First-principles data

* lone Au adatom on biaxially stretched single-layer MoS2 (3% tensile strain): r2SCAN+rVV10 (remark: this method missed its lab check on barriers) surface migration energy by the hopping mechanism, easiest direction 0.061 eV
* Zr(NEtMe)4 adsorbed on fluorinated bixbyite In2O3(111), with 3.4 bridging F per nm², coverage 0.56 per nm², intact: r2SCAN+rVV10 (remark: a bond of the surface opens) shortest N_ads–In_surf bond distance 2.32 Å, shortest Zr_ads–O_surf bond distance 2.29 Å, largest Zr-N bond length change, adsorbed minus free molecule 0.189 Å, largest C-N bond length change, adsorbed minus free molecule 0.035 Å, largest C-H bond length change, adsorbed minus free molecule 0.013 Å
* step cyclo[CH(SiI2)CHCHCHCH]* → (C5H5)* + SiI2* on Si/Ti-terminated C54-TiSi2(131) (axes a < b < c): rev-vdW-DF2 TS Si···C distance (bond cleavage) 2.63 Å, imaginary frequency of the transition state (magnitude, rigid slab) 215 cm⁻¹, net Bader charge of the adsorbate at the transition state -1.46 e, zero-point energy correction to the forward activation energy -0.05 eV
* GaN, Li_Ga-Mg_Ga, μ_tot(q = +1) = 2 μB, μ_tot(q = 0) = 1 μB: DFT-r2SCAN (remark: the same atoms are lower as another defect; the spin is unsure; this method missed its lab check) charge-state transition level (+1/0) referenced to the VBM 0.03 eV, charge-state transition level (+1/0) under the CBM 2.33 eV